{"compound": "V at the coincidence interface between Ru(0001) and β-Si3N4(0001)", "system": "one solute per 1.58 nm² of interface, lattice-matched at 25:3 surface cells with a 30° twist, mismatch strain of 2.6% and 2.6% taken up by Si3N4", "method": "RPBE", "remark": "the same calculation in r2SCAN missed its lab check; an idealized interface, with no sites tried inside the Si3N4; the fracture surfaces are metastable", "Rice-Wang change in the work of separation per solute atom (negative if embrittling) (solute on the Ru fracture surface) [eV]": 0.06}
{"compound": "zirconium solute at the Σ7 CSL symmetric tilt boundary (321)[-111] in fcc rhodium", "system": "0.81 nm² per solute atom", "method": "DFT-PBEsol", "remark": "only its sign in r2SCAN was checked against measurements", "Rice-Wang change in the work of separation per solute atom (negative if embrittling) (solute left where the cleavage finds it) [eV]": -0.06}
{"compound": "theta-phase CuAl2, (112)[1-10] symmetric tilt GB, Sn on Al site", "system": "0.83 nm² per solute atom", "method": "DFT-r2SCAN", "remark": "not checked against measurements; the fracture surfaces are metastable", "Rice-Wang change in the work of separation per solute atom (negative if embrittling) (solute at its most stable site on either fracture surface) [eV]": -1.23, "change in the work of separation per area (solute at its most stable site on either fracture surface) [J/m²]": -0.24, "free-surface segregation energy from a substitutional site in bulk CuAl2 (negative if bound) (solute at its most stable site on either fracture surface) [eV]": -1.52}
{"compound": "Al-site Mg at the [001] symmetric tilt Σ5 (310) boundary in the L1₂ intermetallic Al3Sc", "system": "1.06 nm² per solute atom", "method": "DFT-r2SCAN", "remark": "not checked against measurements", "Rice-Wang change in the work of separation per solute atom (negative if embrittling) (solute left where the cleavage finds it) [eV]": 0.00, "change in the work of separation per area (solute left where the cleavage finds it) [J/m²]": 0.00, "free-surface segregation energy from a substitutional site in bulk Al3Sc (negative if bound) (solute left where the cleavage finds it) [eV]": -0.34}
{"compound": "Hf at the coincidence interface of Ru(0001) with Ti-terminated TiN(111)", "system": "one solute atom per 1.01 nm², matched at 16:13 surface cells, rotated by 13.9°, TiN strained by 0.3% and 0.3%", "method": "RPBE", "remark": "the same calculation in r2SCAN missed its lab check; an idealized interface, with no sites tried inside the TiN; the conductor would break within itself first", "Rice-Wang change in the work of separation per solute atom (negative if embrittling) (solute on the Ru fracture surface) [eV]": -0.89}
{"compound": "Cu (fcc) sigma-3 (111)[1-10] symmetric tilt grain boundary containing Cr", "system": "0.66 nm² per solute atom", "method": "RPBE", "remark": "only its sign in r2SCAN was checked against measurements", "Rice-Wang change in the work of separation per solute atom (negative if embrittling) (solute at its most stable site on either fracture surface) [eV]": 0.05}
{"compound": "zinc segregated at the Mo(110)∥Si-terminated 3C-SiC(111) coincidence interface", "system": "one solute per 0.84 nm² of interface, lattice-matched at 6:5 surface cells with a 19.5° twist, mismatch strain of 2.3% and 0.2% taken up by SiC", "method": "RPBE", "remark": "the same calculation in r2SCAN missed its lab check; an idealized interface, with no sites tried inside the SiC; includes a transfer of charge that parted faces wouldn't have", "Rice-Wang change in the work of separation per solute atom (negative if embrittling) (solute on the SiC fracture surface) [eV]": -1.54}
{"compound": "silver atom replacing aluminum at the Σ3 [1-10](112) symmetric tilt grain boundary in RhAl of CsCl type", "system": "0.87 nm² per solute atom", "method": "DFT-r2SCAN", "remark": "not checked against measurements", "Rice-Wang change in the work of separation per solute atom (negative if embrittling) (solute at its most stable site on either fracture surface) [eV]": -0.30, "change in the work of separation per area (solute at its most stable site on either fracture surface) [J/m²]": -0.06, "free-surface segregation energy from a substitutional site in bulk RhAl (negative if bound) (solute at its most stable site on either fracture surface) [eV]": -0.72}
{"compound": "Mg substituting for Al at the coincidence interface of Al-terminated θ-CuAl2(001) with two sheets of graphene", "system": "1 solute per 1.08 nm², 3:20 surface-cell coincidence, twist 15°, graphene strain 3.5% and -0.4%", "method": "rev-vdW-DF2", "remark": "the same calculation in r2SCAN missed its lab check; an idealized interface, with no sites tried inside the graphene", "Rice-Wang change in the work of separation per solute atom (negative if embrittling) (solute on the CuAl2 fracture surface) [eV]": 0.01}
{"compound": "interstitial H at the coincidence interface of tetragonal MoSi2(110) with β-Si3N4(0001)", "system": "one solute per 0.53 nm² of interface, lattice-matched at 3:1 surface cells with a 29.9° twist, mismatch strain of 3.1% and 2.8% taken up by Si3N4", "method": "DFT-PBEsol", "remark": "the same calculation in r2SCAN missed its lab check; an idealized interface, with no sites tried inside the Si3N4; the fracture surfaces are metastable", "Rice-Wang change in the work of separation per solute atom (negative if embrittling) (solute on the MoSi2 fracture surface) [eV]": 0.47}
{"compound": "sigma-9 (221)[1-10] symmetric tilt grain boundary in bcc Mo containing Ir", "system": "0.89 nm² per solute atom", "method": "DFT-r2SCAN", "remark": "only its sign was checked against measurements", "Rice-Wang change in the work of separation per solute atom (negative if embrittling) (solute at its most stable site on either fracture surface) [eV]": 0.67, "change in the work of separation per area (solute at its most stable site on either fracture surface) [J/m²]": 0.12}
{"compound": "manganese atom replacing aluminum at the Σ3 [1-10](111) symmetric tilt grain boundary in RuAl of CsCl type", "system": "0.62 nm² per solute atom", "method": "RPBE", "remark": "not checked against measurements; the fracture surfaces are metastable", "Rice-Wang change in the work of separation per solute atom (negative if embrittling) (solute at its most stable site on either fracture surface) [eV]": -0.17}